DFT results

BrCl (bromine(I) chloride) in Cmcm
functional: r2SCAN+rVV10
ΔHf: -0.13 eV per atom

V12RhAl3 in Pmmm
functional: DFT (r2SCAN)
ΔHf: -0.23 eV per atom